According to scalar-relativistic PBE0, the Bi–Bi pair (neutral atoms, isolated) (lowest state found, referenced to the free atoms) (remark: not checked against measurements) has an E$_{int}$ at R = 0.45 Å of 8760.3 eV, an E$_{int}$ at R = 0.5 Å of 6181.1 eV, an E$_{int}$ at R = 0.6 Å of 3349.7 eV, an E$_{int}$ at R = 0.7 Å of 1949.0 eV, an E$_{int}$ at R = 0.8 Å of 1181.2 eV and an E$_{int}$ at R = 0.9 Å of 737.3 eV.
At the PBEsol level, the point defect Ti$_{In}$ in ZnInGaO$_4$ (R3m) (ordered model, q = +1) (remark: its small supercell probably lowers the symmetry) shows an on-site force constant of Ti along the softest direction of 10.4 eV/Å², an on-site force constant of Ti along the intermediate principal axis of 16.9 eV/Å² and a maximum principal value of the onsite force-constant tensor Φ$_{ii}$ of the titanium atom of 17.0 eV/Å².
According to LAK on r2SCAN geometries, an O atom (bonded to 1 In and 2 Ga; 2.88 Å from the defect) at interstitial H (charge -1; as H on metal; nearest metals Zn at 1.9 Å, In at 1.9 Å, Ga at 2.6 Å, In at 2.8 Å and Zn at 2.8 Å) in amorphous indium gallium zinc oxide with an atomic ratio of In:Ga:Zn = 1:3:2 (remark: such values missed their lab check; a learned potential made the glass; usually not the lowest form at this charge; includes a lasting rearrangement of the glass) has a ¹⁷O QCC (C_Q) of 4.11 MHz.
At the CCSD(T)//ωB97X-D3(BJ) level, the gas-phase dissociative ionization e⁻ + IrMe3 → IrMe2 + CH3⁺ + 2 e⁻ (remark: not checked against measurements) shows a thermochemical threshold at 0 K of 12.51 eV.
According to PBEsol, the band of the antisymmetric Ge-H stretch of GeH3 bonded to Si (4 modes per cell) at the reacting site after the step Ge2H6(g) → GeH3* + GeH3* (at the two atoms of one dimer (bare Si and bare Si)) on 2×1-reconstructed (001) face of Si$_{0.25}$Ge$_{0.75}$ otherwise covered with hydrogen (A$_{cell}$ = 2.5 nm²) (remark: the product may have lower forms) has an ω$_{harm}$ (intensity-weighted mean) of 2079 cm-1.
According to r2SCAN ΔSCF, the metal atom (of those within 4 Å) whose 1s level changes most at interstitial H (charge +1) in amorphous indium gallium zinc oxide with an atomic ratio of In:Ga:Zn = 1:1:4 (remark: not checked against measurements; a learned potential made the glass; most sites include a lasting rearrangement of the glass) has a dispersion (1 s.d.) of indium 3d core-level shifts among the 4 such sites occupied by indium of 0.32 eV.
At the RPBE//rev-vdW-DF2 level, BNB adsorbed on Mo(110) (remark: the same calculation in rev-vdW-DF2 missed its lab check) shows a formation energy relative to BH$_3$(g), NH$_3$(g) and H$_2$(g) of -2.61 eV.
According to r2SCAN+rVV10, trimethylaluminium adsorbed on a full inhibitor layer of aniline (bound by aniline → C6H6N* + ½ H2; 1.9 per nm²) on Ru(0001) (clean surface) (slab cell with a surface area of 1.57 nm²) (remark: not checked against measurements) has a molecular adsorption energy, E(surface + molecule) − E(surface) − E(molecule) of -1.56 eV.
At the r2SCAN with HSE06 band edges level, interstitial C in monoclinic HfO2 (P21/c) (remark: a lower state may be missing; a charge may not be stable) shows a ZPL position for hole capture by a center of charge +1 of 3.32 eV, an E$_{rel}$ (h⁺ capture at q = +1) of 1.50 eV, a mean phonon energy E$_{ph}$ for capture of a hole by the +1 charge state of 76 meV, a Huang–Rhys factor S (lower bound, hole capture, q = +1) of 19.7, a classical barrier for nonradiative hole capture in charge state +1 of 0.55 eV and a PL band width W(300 K) for hole capture by the +1 state of 0.84 eV.
According to PW6B95-D3(BJ)//ωB97X-D3(BJ), the gas-phase ligand exchange Ir(acac)(CO)2 + SiH(CH3)3 → IrH(CO)2 + Si(CH3)3(OC(CH3)(CHC(CH3)(O))) (acac: acetylacetonate) (remark: not checked against measurements) has an enthalpy of the singlet transition state for step 1 of 2 relative to the separated reactants at 298 K of 72.7 kJ mol⁻¹.
According to RPBE-D3//r2SCAN+rVV10, SiH2(NHtBu)2 adsorbed on amorphous Al2O3 with 7.2 F per nm² (molecular adsorption, coverage 0.45 nm⁻²) (remark: not checked against measurements; one small patch, and a learned potential made the glass; the surface is metastable, as it has a lower form; a bond of the surface opens) has an E$_{ads}$ (negative for stable adsorption) of -1.98 eV.
At the RPBE on r2SCAN+rVV10 geometries level, one Zr atom on free-standing monolayer h-BN with a single B vacancy (remark: the same calculation in r2SCAN+rVV10 missed its lab check) shows a −ΔE$_{ads}$ at the most stable site, relative to the free atom of 11.41 eV, a penetration transition-state energy vs. free atom of -9.25 eV, a most favorable site energy, adatom on the perfect sheet as reference of -10.95 eV and a saddle-point energy for permeation through the sheet, relative to an adatom on the pristine sheet of -8.79 eV.